Simulation summary

When the HfZrBi (1 1 0) surface (I4mm) (13.2 Å film) is calculated with DFT (r2SCAN), the average nearest-neighbor distance is 3.016 angstrom, the extent of the slab's atomic coordinates along the surface normal is 11.36 angstrom and the minimum interatomic distance is 2.950 angstrom. We ran optB88-vdW on the TiNbC2 (1 1 0) surface (P4/mmm) (8.8 Å film) (remark: doubtful: it includes the strain energy of another functional's geometry) and found that its surface energy per unit area is 1.7 J/m^2. We ran r2SCAN+D3(BJ) on a Sb-on-Ti substitution in HfTiSe3Te (P21/m) (1 in 4) and found that its unit-cell edge length a is 6.544 angstrom, its b is 3.762 angstrom, its c-axis length is 12.55 angstrom, its average distance from the dopant site to its 6 nearest neighbors is 2.726 angstrom and its volume change per atom is 3.308 %. As measured, MnAl3 (phase not stated) has a formation enthalpy of -15.3 kcal/mol, or -0.166 eV/atom (298 K). When MnAl3 (P42/mnm) is calculated with DFT (r2SCAN), the ΔH_f is -0.1 eV/atom. We ran r2SCAN+D3(BJ)-ATM on an As-on-N substitution (site 2 of 2) in Nb2CN (P-6m2) (1 in 12) and found that its substitutional energy is 4.4 eV. When W3ReSe7Te (Pm) is calculated with r2SCAN+D3(BJ), the average DOS within approximately ±0.4 eV of the Fermi level is 0.211 states/eV per atom. We ran DFT (LDA) on Ag7Al3 (Pm) (remark: doubtful) and found that its average DOS within approximately ±0.4 eV of the Fermi level is 0.253 states/eV per atom. We ran rMS-RPBEl on a neutral Pt-on-Si antisite in Zr2PtSi2 (Immm) (35-atom cell, from the pure elements) (remark: doubtful: it includes the strain energy of another functional's geometry) and found that its energy of formation is 0.4 eV. When the CsVMo2O8 (10-10) surface (P-3m1) (9.8 Å film) is calculated with HISS, the VBM depth below vacuum is 7.0 eV. We ran DFT (PBEsol) on neutral antisite Ca on the Au sublattice in CaAuCu4 (F-43m) (24-atom cell) and found that its average DOS within approximately ±0.4 eV of the Fermi level is 0.425 states/eV per atom. When RbK2Tl3I6 (C2/m) is calculated with DFT (r2SCAN), the volume per atom is 45 Å^3/atom. We ran DFT (PBEsol) on the K2N2F (0 1 0) surface (C2/m) (5.7 Å film) and found that its average DOS within approximately ±0.2 eV of the Fermi level is 0.484 states/eV per atom. When a Li-on-Ag substitution in BaSr2Ag6 (P6/mmm) (1 in 18) is calculated with DFT (r2SCAN), the substitutional energy is 0.3 eV. We ran DFT (r2SCAN) on HfTi3Cr3N7 (I4mm) (remark: not the ground state) and found that its average DOS within approximately ±0.4 eV of the Fermi level is 0.326 states/eV per atom, its spin polarization near the Fermi level is 2.60 % and its maximum site-projected spin moment is 2.529 Bohr magnetons. We ran BEEF-vdW on the (110) surface of ZrNi2Sn (Fm-3m) (4.4 Å film) and found that its average DOS within approximately ±0.2 eV of the Fermi level is 1.026 states/eV per atom. We ran DFT (r2SCAN) on BaTlAs (P3m1) and found that its unit-cell edge length a is 4.636 angstrom and its c-axis length is 5.444 angstrom.